Computed values

When an O vacancy with added H near the interface of amorphous Al2O3 on ZnO(11-20) (0.5 Å into the ZnO from interface 1) is calculated with r2SCAN (remark: one site in one model; the passivant doesn't stay bonded at the defect; its depth differs with its charge; not checked against measurements), the E_bind(H) referenced to H interstitial 5.5 Å deep in ZnO, E_F at valence-band maximum of ZnO, positive for binding is 1.27 eV and the H trapping energy relative to the H interstitial 5.5 Å into ZnO (positive = bound), E_F at the gap center of ZnO is 1.27 eV.